Calculated properties

1. alpha-Al2O3 (space group R-3c), Mg on Al's site next to Y on Al's site, charge 0, spin 1/2, about C1 symmetry, nucleus: Al with 6 O at 1.85 to 1.96 Å, 1.96 Å from the atom with the most spin: r²SCAN on HSE06 geometries ²⁷Al nuclear quadrupole coupling constant (NQCC) 4.43 MHz, Voronoi atomic spin population ρ 0.000 electrons